compound & space group & functional & remark & result \\
\hline
hexagonal tungsten carbide & - & r2SCAN+SOC & The undoped crystal's own electrons and holes change the coefficient by 10 μV/K or more up to 10²¹ per cm³ at 300 K, up to 10²¹ at 600 K and up to 10²¹ at 900 K, and the second set's often at heavier doping and lower temperature too. Those values hang on the overlap, and on giving electrons and holes the same relaxation time. r2SCAN can close a real gap. HSE06 gives these bands no gap & 300 K thermoelectric power (TEP) without doping 12 μV K⁻¹; 600 K thermoelectric power (TEP) without doping 22 μV K⁻¹; 900 K thermoelectric power (TEP) without doping 30 μV K⁻¹ \\
Gd11Y5O24 & C2 & r2SCAN & - & ΔE_f -3.77 eV/atom \\